DFT results

CsLi2Br3 (P-4m2), Se-on-Br substitution (4-fold site), sublattice concentration 1/24 by DFT-r2SCAN → ΔE_sub 2.9 eV
wurtzite-stannite Cu2CdSiS4, Co-on-Cd substitution, sublattice concentration 1/4 by DFT-PBEsol → ΔE_sub 1.2 eV